- MgTi<sub>8</sub>O<sub>6</sub> (P2/m): r2SCAN meta-GGA magnetic moment 0.0 μB per atom